Computed values

GGA-PBEsol run on PdNiSi2 (palladium nickel silicide) (space group P2_1/m), (010) facet, film thickness 5.1 Å (remark: doubtful) finished: DOS within ~0.2 eV of E_F = 0.385 states/eV per atom
GGA-PBEsol run on B1 ZrN, (001) facet, film thickness 9.1 Å finished: DOS within ~0.2 eV of E_F = 0.441 states/eV per atom